Simulation summary

(0 0 1) RuCo₆ surface (space group C2/m), 16.4-Å-thick slab; PBEsol; specific surface energy 3.18 J m-2
(1 0 0) Mg₂ZnO₃ surface (space group C2/m), 6.4-Å-thick slab; PBE+D3(BJ) (remark: doubtful: it includes the strain energy of another functional's geometry); specific surface energy 1.30 J m-2
galena (PbS) (space group Fm-3m), (001) surface, 5.9 Å film; LAK (remark: doubtful: it includes the strain energy of another functional's geometry); specific surface energy 0.14 J m-2
(112̄0) CdHgSeTe surface (space group R3m), 4.5-Å-thick slab; PBEsol; specific surface energy 0.18 J m-2
(0 1 0) LiInF₄ surface (space group Pbcn), 11.7-Å-thick slab; PBEsol; specific surface energy 0.58 J m-2
(1 1 1) cesium hexachlorotellurate surface (space group Fm3̄m), 5.8-Å-thick slab; PET-MAD-S 1.6 (machine-learned potential); specific surface energy 0.09 J m-2
(1 0 0) Cd₅S₄Se surface (space group Imm2), 6.2-Å-thick slab; PBEsol; specific surface energy 0.44 J m-2
Ti2Nb5 (space group C2/m), (110) surface, 4.5 Å film; PBE; specific surface energy 2.14 J m-2
LaNi2Ge2 (space group I4/mmm), (100) surface, 6.2 Å film; PBEsol; specific surface energy 1.49 J m-2
(0 0 1) indium bismuthide surface (space group P4/nmm), 15.0-Å-thick slab; PBE; specific surface energy 0.19 J m-2
Ge2SiN4 (space group P21/m), (010) surface, 6.0 Å film; PET-MAD-S 1.6 (machine-learned potential); specific surface energy 2.41 J m-2
(1 1 0) niobium phosphide surface (space group I4₁md), 8.2-Å-thick slab; PBEsol; specific surface energy 2.49 J m-2
(0 1 0) Sc₃AlN₄ surface (space group C2/m), 4.7-Å-thick slab; PET-OMAD-S (machine-learned potential); specific surface energy 3.00 J m-2
(0 1 0) auric oxide surface (space group Fdd2), 13.0-Å-thick slab; PET-OMAD-S (machine-learned potential); specific surface energy 1.39 J m-2
(0 1 0) AgInSn surface (space group Cm), 6.4-Å-thick slab; PBE; specific surface energy 0.44 J m-2
Ni (space group Fm-3m), (110) surface, 11.0 Å film; MEAM (force field); specific surface energy 2.03 J m-2; vs experiment: Ni (Fm-3m): mean surface energy = 1.81 J/m² (solid-vapor, at the melting point)
(112̄0) PtTe surface (space group R3̄m), 6.0-Å-thick slab; PW91 (remark: doubtful: it includes the strain energy of another functional's geometry); specific surface energy 0.88 J m-2
(1 0 0) Ni₄GeSi surface (space group Pmn2₁), 3.7-Å-thick slab; PET-OMat-S (machine-learned potential); specific surface energy 1.71 J m-2
(0 0 1) MgHf₂O₅ surface (space group Cmcm), 15.7-Å-thick slab; PBE; specific surface energy 1.61 J m-2
(101̄1) dibarium nitride surface (space group R3̄m), 6.7-Å-thick slab; PBEsol; specific surface energy 0.28 J m-2
CaCuP (space group P63/mmc), (11-20) surface, 4.0 Å film; PBE (remark: doubtful: it includes the strain energy of another functional's geometry); specific surface energy 1.06 J m-2
(1 1 0) TiCu₂Al surface (space group P4mm), 6.2-Å-thick slab; PBEsol (remark: doubtful: it includes the strain energy of another functional's geometry); specific surface energy 1.98 J m-2
(1 1 1) calcium fluoride surface (space group Fm3̄m), 12.5-Å-thick slab; PBEsol; specific surface energy 0.41 J m-2; vs experiment: surface energy = 0.45 J/m² (fluorite, single crystal, (111) face, cleavage)
(1 1 0) fcc hafnium surface, 18.7-Å-thick slab; rSCAN (remark: doubtful: it includes the strain energy of another functional's geometry); specific surface energy 1.84 J m-2